[HSE06 hybrid DFT] Ca2Pd4InSb3 [P-4m2]: DOS within ~0.4 eV of EF = 0.406 states/eV per atom